Computed values

Sn4TeS3 [Pm-3m]; r2SCAN+rVV10; incompressibility: 55 GPa
CrCaSb [P4/nmm]; r2SCAN+rVV10; incompressibility: 55 GPa
Ni2Sr2NaO6 [C2/c]; r2SCAN+U; incompressibility: 114 GPa
Co3Mn2 [R-3m]; r2SCAN; incompressibility: 149 GPa
PbSe2 [Pa-3]; r2SCAN+rVV10; incompressibility: 43 GPa
CrAl3O6 [P-31c]; r2SCAN+U; incompressibility: 245 GPa
V3ScMg2N6 [C2/m]; r2SCAN; incompressibility: 232 GPa
Rh8La3Li [R3m]; r2SCAN; incompressibility: 140 GPa
WFeB [Pnma]; r2SCAN; incompressibility: 286 GPa
Ni3Pd11Sb2 [Pmmn]; r2SCAN; incompressibility: 175 GPa
ThC [P6_3/mmc]; r2SCAN; incompressibility: 138 GPa; vs experimental value: ThC (Fm-3m): bulk modulus = 109 GPa
MgSe [Fm-3m]; r2SCAN; incompressibility: 27 GPa
Mn2MgB4 [Immm]; r2SCAN; incompressibility: 170 GPa
Co2Sr3O6 [C2/m]; r2SCAN+U; incompressibility: 115 GPa
Al8Ni7Mg15O15 [P4/mmm]; r2SCAN; incompressibility: 165 GPa
Re5Os4B [P-6m2]; r2SCAN; incompressibility: 406 GPa
Si3N4 [Pmn21]; r2SCAN; incompressibility: 191 GPa; vs experimental value: Si3N4 (β, P63/m): bulk modulus = 225 GPa (ceramic, sintered with 2 wt% Al2O3 and 6 wt% Y2O3, over 99.5% dense)
V3ZrO9 [Cc]; r2SCAN+U; incompressibility: 35 GPa
MnTiO5P [C2/c]; r2SCAN+U; incompressibility: 145 GPa
Pt8ReO32PS6 [P2]; r2SCAN; incompressibility: 34 GPa
Cu7LaO12 [Im-3]; r2SCAN+U; incompressibility: 195 GPa
GaCoY [Pnma]; r2SCAN; incompressibility: 80 GPa
Mn6Cr2Ti3Zr [P3m1]; r2SCAN; incompressibility: 60 GPa
Cr11Ta4Ti2Si [P-3m1]; r2SCAN; incompressibility: 243 GPa
Mn3Ge7 [Im-3m]; r2SCAN; incompressibility: 90 GPa
Co2Cs2O5 [Cmcm]; r2SCAN; incompressibility: 21 GPa
FeMn2S3 [P4/nmm]; PBEsol; incompressibility: 44 GPa
Al2Be7CoFe2 [R-3m]; r2SCAN; incompressibility: 147 GPa
AlBeBO4 [Pc]; r2SCAN; incompressibility: 166 GPa
VO [C2/m]; r2SCAN; incompressibility: 176 GPa
TlCd5O7H6F5 [P1]; r2SCAN+rVV10; incompressibility: 95 GPa
SrCaS2 [Fd-3m]; r2SCAN; incompressibility: 57 GPa